Relaxed structures from a DFT study of an N vacancy near the interface of pseudomorphic Al0.5Ga0.5N on GaN(0001)

They can include metastable forms and reference structures, such as a clean host or a free molecule. Learned potentials proposed many of the starting structures, and made any amorphous part.

A reaction's end (Al40Ga120HN159, charge +2), relaxed in HSE06:
320
Lattice="12.7344 0 0 0 11.0283 0 0 0 25.6158" pbc="T T T"
N 0 1.836 0.729
N 3.18 1.834 0.685
N 6.367 1.837 0.729
N 9.546 1.834 0.684
N 1.588 4.592 0.687
N 4.776 4.594 0.73
N 7.955 4.591 0.684
N 11.142 4.594 0.73
N 6.363 7.349 0.686
N 12.73 7.349 0.688
N 3.184 7.351 0.734
N 9.55 7.351 0.73
N 1.592 10.108 0.732
N 4.771 10.106 0.686
N 7.959 10.109 0.729
N 11.139 10.106 0.685
Ga 1.595 0.92 1.341
Ga 4.769 0.914 1.328
Ga 7.962 0.92 1.341
Ga 11.135 0.915 1.327
Ga 0.002 3.675 1.339
Ga 3.178 3.67 1.326
Ga 6.371 3.676 1.341
Ga 9.542 3.67 1.327
Ga 1.585 6.428 1.329
Ga 4.779 6.433 1.342
Ga 7.951 6.427 1.326
Ga 11.144 6.433 1.341
Ga 3.187 9.191 1.342
Ga 6.361 9.186 1.327
Ga 9.552 9.192 1.34
Ga 12.726 9.186 1.328
N 1.59 0.917 3.304
N 4.771 0.914 3.297
N 7.957 0.917 3.304
N 11.136 0.915 3.295
N 3.18 3.669 3.295
N 6.366 3.673 3.304
N 9.543 3.67 3.294
N 12.732 3.671 3.301
N 1.586 6.428 3.304
N 4.774 6.43 3.308
N 7.952 6.427 3.294
N 11.138 6.429 3.307
N 3.182 9.188 3.309
N 6.362 9.186 3.296
N 9.547 9.189 3.302
N 12.727 9.186 3.3
Ga 3.182 1.833 3.922
Ga 6.364 1.834 3.919
Ga 9.547 1.834 3.922
Ga 12.728 1.832 3.917
Ga 1.589 4.584 3.913
Ga 4.772 4.587 3.914
Ga 7.956 4.591 3.922
Ga 11.136 4.585 3.911
Ga 3.181 7.349 3.912
Ga 12.727 7.349 3.916
Ga 6.367 7.35 3.918
Ga 9.54 7.35 3.912
Ga 1.586 10.108 3.912
Ga 4.776 10.108 3.92
Ga 7.954 10.107 3.918
Ga 11.135 10.109 3.918
N 3.18 1.831 5.891
N 6.362 1.833 5.889
N 9.545 1.832 5.889
N 12.729 1.831 5.889
N 1.589 4.58 5.885
N 4.772 4.586 5.888
N 7.954 4.591 5.891
N 11.136 4.581 5.882
N 3.181 7.348 5.899
N 6.363 7.35 5.89
N 12.723 7.346 5.899
N 9.536 7.351 5.883
N 1.585 10.107 5.889
N 4.772 10.106 5.892
N 7.952 10.105 5.888
N 11.134 10.108 5.887
Ga 1.586 0.92 6.507
Ga 4.774 0.917 6.511
Ga 7.953 0.914 6.511
Ga 11.135 0.917 6.51
Ga 3.183 3.665 6.507
Ga 6.366 3.667 6.51
Ga 9.542 3.667 6.507
Ga 12.727 3.666 6.505
Ga 1.585 6.412 6.46
Ga 4.783 6.419 6.483
Ga 7.951 6.427 6.508
Ga 11.114 6.416 6.473
Ga 3.178 9.198 6.484
Ga 6.365 9.188 6.509
Ga 9.541 9.189 6.506
Ga 12.723 9.198 6.489
N 1.585 0.912 8.482
N 4.771 0.909 8.48
N 7.953 0.915 8.48
N 11.139 0.915 8.479
N -0.001 3.673 8.48
N 3.182 3.667 8.476
N 6.361 3.672 8.481
N 9.543 3.669 8.476
N 1.581 6.414 8.467
N 4.771 6.422 8.486
N 7.944 6.43 8.478
N 11.101 6.408 8.459
N 3.171 9.187 8.493
N 6.359 9.185 8.478
N 9.543 9.189 8.479
N 12.723 9.179 8.472
Ga 3.179 7.341 8.929
Ga 12.683 7.317 8.933
Ga 3.184 1.828 9.102
Ga 6.363 1.832 9.107
Ga 9.544 1.833 9.101
Ga 12.726 1.833 9.107
Ga 1.595 4.57 9.103
Ga 4.771 4.574 9.107
Ga 7.955 4.59 9.102
Ga 11.132 4.573 9.092
Ga 6.366 7.357 9.103
Ga 9.526 7.356 9.091
Ga 1.571 10.115 9.095
Ga 4.781 10.108 9.104
Ga 7.95 10.11 9.106
Ga 11.129 10.111 9.101
H 0.909 8.02 10.601
N 0.184 7.424 11.024
N 0.003 1.841 11.073
N 3.189 1.826 11.063
N 6.357 1.836 11.072
N 9.549 1.852 11.063
N 1.624 4.597 11.065
N 4.765 4.602 11.07
N 7.963 4.604 11.063
N 11.164 4.613 11.06
N 6.341 7.356 11.065
N 9.556 7.366 11.061
N 1.577 10.079 11.077
N 4.76 10.084 11.066
N 7.944 10.11 11.071
N 11.127 10.128 11.068
Ga 1.599 0.934 11.708
Ga 4.775 0.916 11.721
Ga 7.958 0.926 11.705
Ga 11.128 0.947 11.72
Ga 3.198 3.65 11.723
Ga 0.015 3.681 11.711
Ga 6.377 3.675 11.706
Ga 9.546 3.679 11.713
Ga 4.786 6.417 11.723
Ga 7.946 6.43 11.715
Ga 11.069 6.402 11.715
Ga 3.183 9.225 11.742
Ga 6.364 9.191 11.724
Ga 9.535 9.21 11.711
Ga 1.733 6.378 11.769
Ga 12.677 9.315 11.815
N 11.201 6.47 13.623
N 1.627 0.935 13.653
N 4.748 0.898 13.678
N 7.994 0.944 13.653
N 11.115 0.909 13.68
N 0.043 3.7 13.653
N 3.161 3.655 13.679
N 6.403 3.7 13.652
N 9.532 3.672 13.672
N 1.587 6.417 13.69
N 7.938 6.424 13.671
N 4.806 6.457 13.653
N 3.215 9.201 13.661
N 6.34 9.176 13.679
N 9.585 9.217 13.656
N 12.701 9.189 13.717
Ga 0.005 1.843 14.29
Al 3.189 1.834 14.277
Ga 6.375 1.843 14.286
Al 9.551 1.848 14.272
Al 1.603 4.581 14.286
Ga 4.785 4.589 14.292
Al 7.964 4.6 14.27
Ga 11.157 4.598 14.285
Al 0.014 7.36 14.279
Ga 3.204 7.356 14.319
Al 6.378 7.36 14.274
Ga 9.557 7.368 14.286
Ga 1.602 10.126 14.313
Al 4.788 10.114 14.28
Ga 7.962 10.121 14.289
Al 11.125 10.128 14.299
N 3.155 1.821 16.162
N 9.522 1.826 16.159
N 0.033 1.859 16.235
N 6.398 1.858 16.233
N 1.566 4.579 16.165
N 4.808 4.616 16.235
N 7.931 4.581 16.156
N 11.178 4.62 16.227
N 6.339 7.335 16.158
N 12.71 7.335 16.157
N 3.219 7.372 16.249
N 9.589 7.371 16.228
N 1.627 10.129 16.246
N 4.744 10.091 16.162
N 7.99 10.129 16.235
N 11.111 10.097 16.174
Al 1.601 0.929 16.819
Ga 4.771 0.917 16.82
Al 7.968 0.927 16.811
Ga 11.134 0.923 16.823
Al 0.01 3.683 16.814
Ga 3.181 3.671 16.822
Al 6.379 3.682 16.811
Ga 9.545 3.676 16.815
Ga 1.587 6.428 16.827
Al 4.79 6.437 16.82
Ga 7.955 6.429 16.816
Al 11.154 6.44 16.815
Al 3.196 9.198 16.826
Ga 6.362 9.187 16.82
Al 9.556 9.197 16.816
Ga 12.726 9.188 16.825
N 1.628 0.941 18.703
N 7.996 0.941 18.697
N 0.036 3.699 18.698
N 6.404 3.698 18.697
N 4.813 6.454 18.703
N 11.18 6.456 18.698
N 3.22 9.212 18.706
N 9.586 9.21 18.7
N 4.747 0.902 18.768
N 11.114 0.904 18.77
N 3.156 3.659 18.769
N 9.523 3.662 18.764
N 1.563 6.417 18.771
N 7.931 6.418 18.764
N 6.338 9.173 18.768
N 12.705 9.173 18.77
Ga 0.011 1.846 19.349
Al 3.181 1.836 19.347
Ga 6.379 1.845 19.345
Al 9.546 1.838 19.343
Al 1.589 4.592 19.346
Ga 4.788 4.601 19.348
Al 7.956 4.594 19.342
Ga 11.154 4.602 19.347
Al 6.365 7.351 19.346
Ga 9.562 7.359 19.348
Al 12.731 7.35 19.348
Al 4.773 10.108 19.348
Ga 7.97 10.117 19.346
Al 11.138 10.108 19.345
Ga 3.196 7.358 19.351
Ga 1.602 10.117 19.351
N 3.15 1.818 21.233
N 9.517 1.819 21.231
N 1.558 4.575 21.233
N 7.926 4.576 21.23
N 6.334 7.333 21.232
N 12.701 7.332 21.234
N 4.742 10.09 21.234
N 11.109 10.09 21.232
N 0.032 1.857 21.302
N 6.399 1.857 21.3
N 4.807 4.613 21.302
N 11.174 4.614 21.301
N 3.215 7.37 21.304
N 9.583 7.37 21.301
N 1.623 10.127 21.303
N 7.99 10.128 21.3
Al 1.598 0.923 21.874
Ga 4.767 0.914 21.872
Al 7.965 0.923 21.872
Ga 11.133 0.914 21.871
Al 0.006 3.68 21.874
Ga 3.175 3.671 21.873
Al 6.374 3.68 21.872
Ga 9.542 3.671 21.871
Ga 1.583 6.428 21.874
Al 4.783 6.437 21.874
Ga 7.95 6.427 21.872
Al 11.149 6.437 21.874
Al 3.19 9.194 21.875
Ga 6.359 9.185 21.872
Al 9.557 9.194 21.873
Ga 12.725 9.185 21.874
N 1.627 0.938 23.767
N 4.742 0.899 23.829
N 7.994 0.939 23.765
N 11.108 0.899 23.828
N 0.035 3.696 23.767
N 3.15 3.656 23.829
N 6.402 3.696 23.765
N 9.517 3.656 23.827
N 1.558 6.413 23.831
N 7.925 6.413 23.828
N 4.81 6.453 23.767
N 11.178 6.453 23.767
N 3.218 9.21 23.768
N 6.333 9.17 23.829
N 9.585 9.21 23.766
N 12.7 9.17 23.83
Ga 0.005 1.84 24.39
Al 3.18 1.835 24.4
Ga 6.373 1.84 24.39
Al 9.546 1.835 24.398
Al 1.588 4.592 24.401
Ga 4.781 4.597 24.391
Al 7.955 4.592 24.399
Ga 11.147 4.597 24.391
Al 6.363 7.349 24.4
Al 12.73 7.349 24.401
Ga 3.189 7.354 24.392
Ga 9.556 7.355 24.39
Ga 1.597 10.112 24.392
Al 4.772 10.107 24.4
Ga 7.964 10.112 24.39
Al 11.138 10.107 24.399
